First-principles data

## ZrAgPdSn [F-43m]
r2SCAN meta-GGA results
remark: doubtful
energy of mixing from ZrPd2Sn and ZrAg2Sn in the Fm-3m structure: -30.38 meV/atom

## Zr2Ag3PdSn2 [Pn-3m]
HSE06 hybrid DFT results
remark: doubtful: the cell and its end members may not have kept one structure
energy of mixing from ZrPd2Sn and ZrAg2Sn in the Fm-3m structure: -9.429 meV/atom